Simulation summary

Task: estimate the r²SCAN result for monoclinic cobalt zirconium titanium germanide Co2ZrTi2Ge4 in C2/m.
Answer: density of states within about 0.4 eV of the Fermi level 0.619 states/eV per atom and energy of mixing from Co2Ti3Ge4 and Co2Zr3Ge4 in the C2/m structure -26.02 meV/atom

Task: estimate the mBEEF result for a neutral Ge(Al) center in trigonal cobalt aluminum germanide Co2Al2Ge in P-3m1 (30-atom cell).
Answer: density of states within about 0.4 eV of the Fermi level 0.556 states/eV per atom

Q: What does r²SCAN give for orthorhombic strontium iridium germanide Sr2IrGe in Amm2?
A: The density of states within about 0.4 eV of the Fermi level is 0.547 states/eV per atom.

Q: What does LDA give for orthorhombic indium gallium antimonide In5Ga2Sb7 in F222?
A: The density of states within about 0.4 eV of the Fermi level is 0.436 states/eV per atom.